First-principles data

Q: What does learned potential, on a structure that it relaxed and DFT didn't give for the (001) Mg3Ag8Be surface (Amm2)?
A: The adsorption energy of Cl by a learned potential, on a structure that it relaxed and DFT didn't is -1.86 eV, the adsorption energy of OH by a learned potential, on a structure that it relaxed and DFT didn't is -1.78 eV and the adsorption energy of Cl less that of OH by a learned potential, on a structure that it relaxed and DFT didn't is -0.09 eV.

Task: estimate the learned potential, on a structure that it relaxed and DFT didn't result for the (10-13) TiMoN2 surface (P63/mmc).
Answer: adsorption energy of Cl by a learned potential, on a structure that it relaxed and DFT didn't -2.65 eV